Computed values

According to r²SCAN, C12H12N2O6 (P-1) has a r2SCAN-calculated gap in the absence of spin-orbit effects of 3.00 eV. At the r²SCAN level, TlCuHfSeS2 (Cmcm) shows a r2SCAN-calculated gap in the absence of spin-orbit effects of 0.81 eV. According to r²SCAN, Ca2SnS3 (Immm) has a r2SCAN-calculated gap in the absence of spin-orbit effects of 1.65 eV. At the r²SCAN level, SiBr2Cl2 (C2/c) shows a r2SCAN-calculated gap in the absence of spin-orbit effects of 5.06 eV. At the r²SCAN level, Bi2ZnO4 (C2/m) shows a r2SCAN-calculated gap in the absence of spin-orbit effects of 2.23 eV. According to r²SCAN, Ca7TiN6 (Ibam) has a r2SCAN-calculated gap in the absence of spin-orbit effects of 1.68 eV. According to r²SCAN, CaNb2F12 (C2) has a r2SCAN-calculated gap in the absence of spin-orbit effects of 6.18 eV. According to r²SCAN, AgCuV2O6 (C2/c) has a r2SCAN-calculated gap in the absence of spin-orbit effects of 1.07 eV. At the r²SCAN level, CsK2As (Fm-3m) shows a r2SCAN-calculated gap in the absence of spin-orbit effects of 1.65 eV. According to r²SCAN, Ag2SnTeS2 (Imm2) has a r2SCAN-calculated gap in the absence of spin-orbit effects of 0.37 eV. According to r²SCAN, K3AuSn4 (Pmmn) has a r2SCAN-calculated gap in the absence of spin-orbit effects of 0.62 eV. According to r²SCAN, SrSi(BO3)2 (R-3) has a r2SCAN-calculated gap in the absence of spin-orbit effects of 6.38 eV. According to r²SCAN, NaLaSn2Se4 (P2/m) has a r2SCAN-calculated gap in the absence of spin-orbit effects of 1.20 eV. At the r²SCAN level, Y3O3S (R-3) shows a r2SCAN-calculated gap in the absence of spin-orbit effects of 0.94 eV. According to r²SCAN, CsLiZnTe2 (I-4m2) has a r2SCAN-calculated gap in the absence of spin-orbit effects of 2.10 eV. According to r²SCAN, C5H6AgNO3 (P21/c) has a r2SCAN-calculated gap in the absence of spin-orbit effects of 3.60 eV. According to r²SCAN, Rb2KScBr6 (P21/c) has a r2SCAN-calculated gap in the absence of spin-orbit effects of 3.84 eV. According to r²SCAN, K8(H6TeO6)(P8O24)·2H2O (P-1) has a r2SCAN-calculated gap in the absence of spin-orbit effects of 4.80 eV. According to r²SCAN, C8H5FO4 (P21/m) has a r2SCAN-calculated gap in the absence of spin-orbit effects of 3.29 eV. According to r²SCAN, Li2ZnN2H2 (Pbcn) has a r2SCAN-calculated gap in the absence of spin-orbit effects of 2.27 eV. According to r²SCAN, strontium hexaluminate (SrAl12O19) (P63mc) has a r2SCAN-calculated gap in the absence of spin-orbit effects of 5.55 eV. Measurements on SrAl12O19 (magnetoplumbite, P63/mmc) find a band gap of 7.6 eV (approximate). At the r²SCAN level, C22H28I2N4Ni (P-1) shows a r2SCAN-calculated gap in the absence of spin-orbit effects of 2.22 eV. According to r²SCAN, K2Ca2Ge2O7 (P-31m) has a r2SCAN-calculated gap in the absence of spin-orbit effects of 4.55 eV. At the r²SCAN level, triclinic WO3 (P-1) shows a r2SCAN-calculated gap in the absence of spin-orbit effects of 2.11 eV. Experiment gives WO3 (P-1) a band gap of 2.6 eV (δ (triclinic), before transition to ε phase near -40 C). At the r²SCAN level, C14H10N6O4Zn (Cc) shows a r2SCAN-calculated gap in the absence of spin-orbit effects of 3.62 eV. According to r²SCAN, Mg2SiTe4 (Pnma) has a r2SCAN-calculated gap in the absence of spin-orbit effects of 1.27 eV. At the r²SCAN level, barium metatantalate (BaTa2O6) (Pmma) shows a r2SCAN-calculated gap in the absence of spin-orbit effects of 3.07 eV. As measured, BaTa2O6 (orthorhombic) has a band gap of 4.1 eV. According to r²SCAN, NaAg2AsCl6 (R3) has a r2SCAN-calculated gap in the absence of spin-orbit effects of 3.18 eV. According to r²SCAN, cobalt arsenic sulfide (CoAsS) (P213) has a r2SCAN-calculated gap in the absence of spin-orbit effects of 1.13 eV. When CoAsS (cobaltite, Pca21) is measured, the band gap is 0.5 eV. According to r²SCAN, Li4GaAl3O8 (R-3m) has a r2SCAN-calculated gap in the absence of spin-orbit effects of 6.43 eV. According to r²SCAN, Sr3P3O10Cl (Pnma) has a r2SCAN-calculated gap in the absence of spin-orbit effects of 6.10 eV. According to r²SCAN, metanatrolite (Na2Al2Si3O10) (C2) has a r2SCAN-calculated gap in the absence of spin-orbit effects of 5.34 eV.